## Ca2MgCu4Si3 (calcium magnesium copper silicide) [#21], La_{Ca}, 1 in 6
DFT (PBEsol) results
substitution energy: -0.74 eV